PdSr2BaO5 (Immm) / DFT (r2SCAN) / atomic volume 15.3 Å^3/atom